Task: estimate the r2SCAN+rVV10 with HSE06 band edges result for S vacancy in Sb16Se21S3 (space group P-1) (site 2i at 0.12 0.81 0.3) (remark: further charges may be stable).
Answer: (+2/0) charge transition level above the VBM 0.77 eV and (+2/0) charge transition level below the CBM 0.71 eV

Q: What does r2SCAN+rVV10 with HSE06 band edges give for a vacant Er site (Va_Er) in CdCsErTe₃ (space group Cmcm, orthorhombic) (remark: further charges may be stable)?
A: The number of unpaired non-4f electrons (q = +1) is 0.00, the number of unpaired non-4f electrons (q = -1) is 0.00, the number of unpaired non-4f electrons (q = -2) is 1 and the number of unpaired non-4f electrons (q = -3) is 0.00.

Task: estimate the r2SCAN+U result for a substitutionally disordered alloy of GdₓY₁₋ₓVO₃ (x = 0.875) (space group Pnma, orthorhombic).
Answer: mean atomic volume 11.5 Å3/atom

Q: What does r2SCAN+rVV10 give for a (100)-oriented sulvanite-type Cu₃Te₄V surface (terminated by a half-occupied layer of Cu over 2 Te)?
A: The surface energy σ is 0.58 J/m².

Q: What does DD-RSH-CAM give for a vacant O site (Va_O) in hexagonal Dy₂O₃ (crystallographic site 1a located at 0, 0, 0) (remark: further charges may be stable; 4f levels left out)?
A: The (+2/0) charge transition level above the VBM is 5.24 eV and the (+2/0) charge transition level below the CBM is 1.71 eV.

Task: estimate the DFT-HSE06 result for a (100)-oriented AuIn₅Te₈ surface (space group C2, monoclinic) (terminated by InTe₂ over Te, from the bulk band edges).
Answer: E_vac − E_VBM 4.87 eV

Q: What does DFT-HSE06 give for the vacancy–H complex (Va_Se–Hᵢ) in SeZn?
A: The (+1/-1) charge transition level above the VBM is 2.02 eV and the (+1/-1) charge transition level below the CBM is 0.39 eV.

Task: estimate the DFT-HSE06 result for Zn vacancy in Dy2ZnS4 (space group Pnma) (remark: further charges may be stable; 4f levels left out).
Answer: (+4/+2) charge transition level above the VBM 0.18 eV, (+4/+2) charge transition level below the CBM 3.14 eV, (+2/0) charge transition level above the VBM 0.88 eV, (+2/0) charge transition level below the CBM 2.44 eV, (0/-2) charge transition level above the VBM 0.97 eV and (0/-2) charge transition level below the CBM 2.35 eV

Task: estimate the r2SCAN with HSE06 band edges result for a native O interstitial (Oᵢ) in Ba₂GaNbO₆ (space group Fm-3m, cubic) (remark: further charges may be stable).
Answer: luminescence band width at 300 K for capture of a hole by the defect with charge -2 0.68 eV

Task: estimate the DFT-r2SCAN result for a (001)-oriented AuMgSr surface (space group Pnma, orthorhombic) (terminated by Sr over Au).
Answer: Δz of surface Sr (positive away from the slab center) 0.10 angstrom

Q: What does r2SCAN with HSE06 band edges give for Ce-site Ta (Ta_Ce) in fluorite CeO₂ (defect formation energy minimized over growth conditions) (remark: further charges may be stable)?
A: The formation energy E_f of the defect with charge +1 for a Fermi level at the top of the valence band is -1.69 eV.

Q: What does DFT-HSE06 give for a (100)-oriented ordered Hg₀.₅Cd₀.₅S surface (space group Pna2₁, orthorhombic) (terminated by HgCdS₂ over HgCdS₂, from the bulk band edges)?
A: The E_vac − E_VBM is 6.35 eV.

Q: What does r2SCAN+rVV10 give for As₂CO₅ (space group P1, triclinic)?
A: The calculated smallest direct band-gap energy Eg,dir is 4.48 eV.

Q: What does DFT-HSE06 give for a (110)-oriented B1 BaTe surface (terminated by BaTe over BaTe, from the bulk band edges)?
A: The electron affinity is 2.52 eV.
When BaTe (cubic, Fm-3m) is measured, the electron affinity is 1.43 eV (298 K).

Task: estimate the r2SCAN+U result for the (10-14) surface of KCrO2 (space group R-3m) (ending in O over KCr).
Answer: surface energy σ 0.69 J/m²

Task: estimate the DFT-r2SCAN result for a (210)-oriented β-H₃Pa surface (space group Pm-3n, cubic) (terminated by 2 H over H and, on the other side, terminated by 4 H over PaH).
Answer: surface energy averaged over both terminations 1.24 J/m² and average tensile surface stress (τ11 + τ22)/2 0.9 N/m

Q: What does r2SCAN+rVV10 give for AsHgSb (space group C2/m, monoclinic)?
A: The energy cost of exfoliation per unit area (ΔE_exf) is 35.2 meV/Å^2, the layer exfoliation energy (ΔE_exf) is 110 meV per atom, the single-layer electronic density of states at the Fermi energy is 0.32 per eV per atom, the Φ_monolayer is 3.97 eV and the layer thickness between outermost atomic planes is 5.64 angstrom.

Q: What does DFT-r2SCAN give for the (110) surface of Y6In2O (space group Fm-3m) (ending in Y2In2O over 4 Y)?
A: The WF is 3.09 eV.

Task: estimate the DFT-r2SCAN result for a (001)-oriented GdLa₁₅O₂₄ surface (space group C2, monoclinic) (terminated by LaO₃ over 2 La and, on the other side, terminated by La₄O₆ over LaO₃).
Answer: surface energy averaged over both terminations 0.92 J/m², occupied surface-state energy referenced to the valence band top 0.29 eV, lowest empty surface level below the bottom of the conduction band 0.40 eV and average tensile surface stress (τ11 + τ22)/2 0.2 N/m

Q: What does r2SCAN+rVV10 with HSE06 band edges give for Se-site N (N_Se) in monoclinic As₂Se₃ (Wyck. 4e, frac. coords 0.13 0.62 0.6, defect's lowest-energy growth limit) (remark: further charges may be stable)?
A: The E_form (EF at midgap) is 2.29 eV.

Task: estimate the r2SCAN+rVV10 with HSE06 band edges result for Sn-site Al (Al_Sn) in Janus SSeSn.
Answer: (0/-1) charge transition level above the VBM 0.68 eV and (0/-1) charge transition level below the CBM 0.94 eV

Q: What does r2SCAN+rVV10 with HSE06 band edges give for a Sc antisite on the Cu site (Sc_Cu) in CuS₅Sb₂Sc (space group Cmc2₁, orthorhombic)?
A: The (0/-3) charge transition level above the VBM is 1.43 eV and the (0/-3) charge transition level below the CBM is 0.15 eV.

Q: What does DD-RSH-CAM give for Sr-site Li (Li_Sr) in P₃ScSr₃ (space group P2₁/c, monoclinic) (at (0.31, 0.74, 0.79) on a 4e lattice site)?
A: The (+3/-1) charge transition level above the VBM is 0.55 eV and the (+3/-1) charge transition level below the CBM is 2.13 eV.

Task: estimate the DFT-r2SCAN result for a (001)-oriented Mg₃Pd₂Rh surface (space group P4/mmm, tetragonal) (terminated by Mg over Rh).
Answer: WF 2.95 eV